Crystal  System  Method  Remark  Result
hydroxylated monoclinic HfO2(-111), with 2.3 terminal OH and 2.3 bridging OH per nm²  Br atom (bonded to Hf of the surface; accepting an H bond from O) of reacted SiBr4 (split into Br3Si (on Hf and O) and Br (on Hf)), coverage 0.76 per nm²  r²SCAN ΔSCF on r²SCAN+rVV10 geometries  not checked against measurements; other products may be lower  Br 3d5/2 binding energy shift relative to Br bonded to Si in gas-phase SiBr4 -3.55 eV; Br 3d5/2 CLS in the initial-state approximation, relative to Br bonded to Si in isolated SiBr4 molecules -2.34 eV; Br 3d5/2 BE shift due to final-state effects, referenced to Br bound to Si in SiBr4 vapor -1.21 eV
pristine Cu(111)  Br atom (bonded to 3 Cu of the surface) of reacted SiH2Br2 (split into BrH2Si (on Cu) and Br (on Cu)), coverage = 1.14/nm2  RPBE ΔSCF on r²SCAN+rVV10 geometries  not checked against measurements; other products may be lower  Br 3d5/2 binding energy shift relative to Br bonded to Si in gas-phase SiH2Br2 (work function of the adsorbate-free surface added) -2.97 eV